At the r²SCAN+U level, CoGaAlO4 [P4122, tetragonal] shows a magnitude of the Ga quadrupole coupling constant of 7.95 MHz, a highest-frequency Ga NQR line of 4.04 MHz, a Vzz at the Al nucleus of -0.56 ×10²¹ V/m², a (Vxx − Vyy)/Vzz at the Al site of 0.88, a magnitude of the Al quadrupole coupling constant of 1.97 MHz and a highest-frequency Al NQR line of 0.532 MHz.

According to DFT (r2SCAN), NdBi2O4Cl [P4/mmm, tetragonal] has a magnitude of the O quadrupole coupling constant of 4.62 MHz, a highest-frequency O NQR line of 1.24 MHz, a Vzz at the Cl nucleus of -0.37 ×10²¹ V/m², a (Vxx − Vyy)/Vzz at the Cl site of 0.00, a magnitude of the Cl quadrupole coupling constant of 0.735 MHz and a highest-frequency Cl NQR line of 0.368 MHz.

According to DFT (r2SCAN), BaMg5Zn2 [Immm, orthorhombic] has a magnitude of the Zn quadrupole coupling constant of 2.94 MHz and a highest-frequency Zn NQR line of 0.878 MHz.

At the DFT (r2SCAN) level, Ca2AlNbO6 [I4/m, tetragonal] shows a magnitude of the Al quadrupole coupling constant of 0.232 MHz, a highest-frequency Al NQR line of 0.069 MHz, a Vzz at the Nb nucleus of 0.71 ×10²¹ V/m², a (Vxx − Vyy)/Vzz at the Nb site of 0.00, a magnitude of the Nb quadrupole coupling constant of 5.48 MHz and a highest-frequency Nb NQR line of 0.914 MHz.

At the DFT (r2SCAN) level, Mg3PdPt2In3 [P-62m, hexagonal] shows a magnitude of the Pd quadrupole coupling constant of 85.3 MHz, a highest-frequency Pd NQR line of 25.6 MHz, a Vzz at the In nucleus of 8.28 ×10²¹ V/m², a (Vxx − Vyy)/Vzz at the In site of 0.59, a magnitude of the In quadrupole coupling constant of 155 MHz and a highest-frequency In NQR line of 25.0 MHz.

At the r²SCAN+rVV10 level, Ca6PdSb2 [P-62m, hexagonal] shows a magnitude of the Sb quadrupole coupling constant of 5.79 MHz and a highest-frequency Sb NQR line of 1.74 MHz.

At the DFT (r2SCAN) level, Hf3ZrN3 [I-43m, cubic] shows a magnitude of the Zr quadrupole coupling constant of 15.6 MHz, a highest-frequency Zr NQR line of 4.69 MHz, a Vzz at the N nucleus of 0.24 ×10²¹ V/m², a (Vxx − Vyy)/Vzz at the N site of 0.48, a magnitude of the N quadrupole coupling constant of 0.116 MHz and a highest-frequency N NQR line of 0.101 MHz.

According to DFT (r2SCAN), YTaON2 [Pnma, orthorhombic] has a magnitude of the N quadrupole coupling constant of 1.20 MHz and a highest-frequency N NQR line of 1.09 MHz.

According to DFT (r2SCAN), Hf4GeN2 [Cmcm, orthorhombic] has a magnitude of the N quadrupole coupling constant of 0.850 MHz and a highest-frequency N NQR line of 0.808 MHz.

At the DFT (r2SCAN) level, HfCuGa [P63mc] shows a magnitude of the Cu quadrupole coupling constant of 2.75 MHz, a highest-frequency Cu NQR line of 1.37 MHz, a Vzz at the Ga nucleus of 5.60 ×10²¹ V/m², a (Vxx − Vyy)/Vzz at the Ga site of 0.00, a magnitude of the Ga quadrupole coupling constant of 23.2 MHz and a highest-frequency Ga NQR line of 11.6 MHz.

At the r²SCAN+U+rVV10 level, CsMo3I3Cl4 [P-31c, trigonal] shows a magnitude of the I quadrupole coupling constant of 540 MHz and a highest-frequency I NQR line of 161 MHz.

At the DFT (r2SCAN) level, SrAuAl [P-6m2, hexagonal] shows a magnitude of the Al quadrupole coupling constant of 10.8 MHz and a highest-frequency Al NQR line of 3.24 MHz.